CaYZnAl (P4mm) by DFT-r2SCAN => saturation magnetic polarisation Js 0.015 T, spin polarization at EF -3 %